Calculated properties

amorphous gallium zinc oxide (Ga:Zn = 1:1 in atomic ratio) with interstitial hydrogen by HSE06 + transition-state theory with r2SCAN prefactors (remark: a learned potential made the glass; the activation energy is too high, to judge by measurements) -> standard deviation over samples of the activation energy of the defect's diffusivity (charge +1, 100 to 400 °C) 0.13 eV
H_i in amorphous InGaZnO<sub>4</sub> with a low mass density of 4.75 g/cm³ by HISS + transition-state theory with r2SCAN prefactors (remark: a learned potential made the glass; the activation energy is too high, to judge by measurements) -> standard deviation over samples of the activation energy of the defect's diffusivity (charge +1, 100 to 400 °C) 0.24 eV